crystal	symmetry	case	theory	remark	average electron effective mass [m₀]
YInAlGaO6	R3, no. 146	-0.5% biaxial strain in the (0001) plane	GGA-PBEsol	-	0.33
Y3Sc3InN7	R3m, no. 160	-1.5% uniaxial strain along [0001]	GGA-PBE	-	0.34
Ge3SiO8	R-3	-1.6% uniaxial strain along [1-100]	PBE+D3	-	0.20
CaV2O6	C2/m, no. 12	-	BLYP	doubtful	5.19
chalcopyrite ZnGeP2	I-42d, no. 122	-	mBJ	-	0.40
Li4Nb3Mn3Te2O16	Cm, no. 8	+1.2% uniaxial strain along [010]	GGA-PBE	not the ground state	2.12
alpha-BeCl2	Ibam	-1% biaxial strain in the (100) plane	rVV10	-	0.63
InGaAl2O6	Cm, no. 8	-1.5% biaxial strain in the (010) plane	GGA-PBEsol	-	0.30